Simulation summary

When a tetragonal Zr2Ni (110)/cubic PdSb2 (111) stack is calculated with r2SCAN+rVV10, the minimum interfacial distance is 2.65 angstrom and the work function difference (Zr2Ni minus PdSb2) is -1.01 eV.
We ran r2SCAN+rVV10 on a hexagonal PdTe (10-10)/orthorhombic AlGaN2 (100) [wurtzite (11-20)] stack and found that its minimum interfacial distance is 2.18 angstrom and its interfacial dipole shift is 0.534 eV.
We ran r2SCAN+rVV10 on a cubic Cu (110)/rhombohedral RbTmO2 (10-14) stack, coincidence cell 2 and found that its minimum interfacial distance is 1.98 angstrom and its interfacial dipole shift is 3.16 eV.
When P63/mmc C(0001) on P63/mmc K3Sb(0001) is calculated with r2SCAN+rVV10, the minimum interfacial distance is 2.95 angstrom and the interfacial dipole shift is 1.69 eV.
We ran r2SCAN+rVV10 on a cubic Ir (111)/hexagonal Sc2O2S (0001) stack and found that its minimum interfacial distance is 2.17 angstrom and its interfacial dipole shift is 1.22 eV.
We ran r2SCAN+rVV10 on a cubic CoAl (110)/orthorhombic Te2SO7 (110) stack, coincidence cell 2 and found that its minimum interfacial distance is 1.74 angstrom and its interfacial dipole shift is -0.730 eV.
We ran r2SCAN+rVV10 on I4/mcm W2B(101) on P63mc AlN(11-20) and found that its minimum interfacial distance is 1.56 angstrom and its interfacial dipole shift is 0.830 eV.
We ran r2SCAN+rVV10 on a cubic TiRu (100)/tetragonal AlInAs2 (100) [zincblende (110)] stack, coincidence cell 3 and found that its minimum interfacial distance is 2.47 angstrom and its interfacial dipole shift is -0.760 eV.